First-principles data

Compound, Case, Theory, Remark, "Defect level +2/0 below E_C (positive = below the CBM), with each charge state at its minimum-energy site [eV]"
O-site vacancy in a low-density amorphous InGaZnO4 model (5.24 g/cm³), "sample #3, 168 atoms", r2SCAN, a learned potential made the glass; not checked against measurements; the RPA puts such levels lower in energy; corrected for the glass's own relaxation, -0.27